Within DFT-r2SCAN, Pd3Ga (P4/mbm) is found to have a L* (CIELAB colour) of 80, an a* of 0.00, a b* value of 3 and a chroma (C*ab) of 3.